Computed values

According to r2SCAN with HSE06's shift, amorphous silicon-antimony-selenium-sulfur (10 at.% Si, 28 at.% Sb, 57 at.% Se and 5 at.% S) (remark: a learned potential made the glass; this method failed a lab check: Tauc gap, between like materials) has a calculated Tauc optical gap of 1.74 eV.
At the r2SCAN with HSE06's shift level, a-Ta16.8Al5.5Nb4.9Hf3.4O69.4 (remark: a learned potential made the glass) shows a calculated Tauc optical gap of 4.38 eV and a refractive index n at λ = 633 nm of 2.052.